First-principles data

SrPdPt₂O₆ (strontium palladium platinum oxide) (Cmmm, No. 65) by DFT (r2SCAN) → pressure coefficient of the band gap dE_g/dP 16.0 meV/GPa, calculated derivative of the band gap with respect to ln V -3.09 eV, calculated rate of change of the minimum vertical gap with the natural logarithm of volume -2.95 eV, incompressibility K 193 GPa
Ra2AmF8 (C2/m) by hybrid DFT (HSE06) → calculated bandgap 3.46 eV
La₄CuTe₃ (lanthanum copper telluride) (Cmmm, No. 65) by r²SCAN+rVV10 → slope of ln(magnetic moment) vs. ln(volume) 1.24, incompressibility K 57.0 GPa
intermetallic Sr₃Pd₄Zn₄ (I4̄3m, No. 217) by DFT (r2SCAN) → volume-normalized absorption cross section of a small nanosphere in water (400–700 nm) 29 μm²/μm³, volume-normalized absorption cross section of a small nanosphere in water (700–1350 nm) 5.5 μm²/μm³
ordered CuTe₀.₅S₀.₅ (R3m, No. 160) by DFT (r2SCAN) → reflectivity (450 nm) 22 %, reflectivity (550 nm) 54 %, reflectivity (633 nm) 74 %, reflectivity (650 nm) 75 %
intermetallic Ti₂IrZn (Cmcm, No. 63) by DFT (r2SCAN) → Ti–Zn nearest-neighbor distance 2.67 Å, Ti–Ir nearest-neighbor distance 2.69 Å
intermetallic WNi₄Ru (Cmmm, No. 65) by DFT (r2SCAN) → modulus of rigidity (G) 118 GPa, Young's modulus 307 GPa, Poisson's ratio 0.30, crystallographic density D_x 12.2 g/cm^3, incompressibility K 260 GPa, Ranganathan–Ostoja-Starzewski anisotropy index 0.70
intermetallic SrCu₂Zn₉ (I4₁/amd, No. 141) by DFT (r2SCAN) → Cu–Zn nearest-neighbor distance 2.50 Å, Sr–Zn nearest-neighbor distance 3.29 Å
intermetallic LiRhAl₂ (Fm3̄m, No. 225) by DFT (r2SCAN) → ε_2 at 3 eV excluding the intraband (Drude) term 7.4, ε_2 at 5 eV excluding the intraband (Drude) term 5.8
TaMo₃BeB₃ (tantalum molybdenum beryllium boride) (Amm2, No. 38) by DFT (r2SCAN) → volume-normalized absorption cross section of a small nanosphere in water (400–700 nm) 13 μm²/μm³, volume-normalized absorption cross section of a small nanosphere in water (700–1350 nm) 5.6 μm²/μm³
Sc₄S (scandium sulfide) (R3̄m, No. 166) by DFT (r2SCAN) → electric field gradient (EFG) V_zz at sulfur nuclei 1.36 ×10²¹ V/m², S quadrupolar asymmetry parameter η_Q 0.00, magnitude of e²qQ/h at the S site 2.29 MHz, highest S NQR frequency 1.14 MHz
intermetallic Ca₃Pd₇In₂ (R3̄m, No. 166) by DFT (r2SCAN) → reflectivity (450 nm) 55 %, reflectivity (550 nm) 60 %, reflectivity (633 nm) 59 %, reflectivity (650 nm) 60 %
YbOs₂Si₂ (ytterbium osmium silicide) (I4/mmm, No. 139) by DFT (r2SCAN) → number of 3p electrons per silicon atom in filled states 2.8, band center ε_3p − E_F of occupied Si states -3.98 eV
Tl4MgU3Te8 (R-3m) by r²SCAN+rVV10 → N(E_F) including spin-orbit coupling 0.21 per eV per atom
KZnAs (P-6m2) by r²SCAN+rVV10 → convex hull distance ΔE_hull 10 meV atom⁻¹, atomization energy per atom 2.47 eV/atom, crystallographic density D_x 3.84 g/cm^3
BiTiS2 (R-3m) by DFT (r2SCAN) → bare intraband plasma frequency ħω_p 5.35 eV, lowest bare plasma energy over all polarisations 4.13 eV, lowest plasmon frequency 7.51 eV, plasmonic quality factor −ε_1/ε_2 at 633 nm 0.21, solar absorptance α_s (opaque) 42 %, VLT (10 nm film) 45 %
intermetallic YNi₅Ga₇ (Imm2, No. 44) by DFT (r2SCAN) → bare intraband plasma frequency ħω_p 2.79 eV, lowest bare plasma energy over all polarisations 2.16 eV, lowest plasmon frequency 15.51 eV, solar absorptance α_s (opaque) 42 %, VLT (10 nm film) 28 %, width of the energy range where the principal components of Re ε differ in sign 0.00 eV
CaClO₂Y (C2/m, No. 12) by DFT (r2SCAN) → conduction-band effective mass at 9° from [101̄] 0.42 m_0, electron effective mass along [010] 0.48 m_0, effective electron mass at 21° to the ab-plane normal 0.52 m_0
Sr2Pt6SnSi (C2/m) by DFT (r2SCAN) → plasma frequency ω_p 3.47 eV, Fermi velocity v_F (rms) 6.12 ×10⁵ m/s, ρλ 26.0 ×10⁻¹⁶ Ω m², min. plasma freq. 2.99 eV, plasma frequency along the direction where it is highest 3.79 eV, ρ_0λ along the best axis 22.6 ×10⁻¹⁶ Ω m²
Zr₂TiN₂ (zirconium titanium nitride) (C2/m, No. 12) by DFT (r2SCAN) → Ti–N nearest-neighbor distance 2.03 Å, Zr–N nearest-neighbor distance 2.24 Å
Mg4RhIrGe2 (P-6m2) by DFT (r2SCAN) → N(E_F) 0.25 per eV per atom
Ca₂Cu₂PSb (P6̄m2, No. 187) by DFT (r2SCAN) → modulus of rigidity (G) 41.8 GPa, Young's modulus 104 GPa, Poisson's ratio 0.24, crystallographic density D_x 4.76 g/cm^3, incompressibility K 62.5 GPa, Ranganathan–Ostoja-Starzewski anisotropy index 0.41
intermetallic LaNiGaAl (R3m, No. 160) by DFT (r2SCAN) (remark: metallic, and in good metals electrons carry most of the heat) → Pugh's ductility index (B/G) 1.75, longitudinal speed of sound 4.97 km/s, shear sound velocity 2.83 km/s, v_m 3.15 km/s, Debye temperature 344 K, minimum phonon thermal conductivity 0.80 W m-1 K-1
Cu₂GeHgSe₂Te₂ (C2, No. 5) by r²SCAN+rVV10 → N_4p(E_F) of Se in states/(eV·Se atom) 0.011